Crystal & System & Functional & Remark & Area-normalized net Bader charge of the bottom Mo$_{3}$Si slab [e/nm²] & Q$_{Bader}$/A of the TiN [e/nm²] & net Bader charge per area σ$_{Bader}$ of the upper Mo$_{3}$Si [e/nm²] \\
\hline
Mo-terminated A15 Mo3Si(001) / 7 atomic planes of N-terminated rock-salt TiN(111) / Mo-terminated A15 Mo3Si(001) junction & stacking listed from the bottom, 3:10:3 coincidence supercell, up to 3.9% strain, close-packed rows aligned & DFT-r2SCAN & an idealized interface; a lower structure may exist & 9.5 & -19.2 & 9.6 \\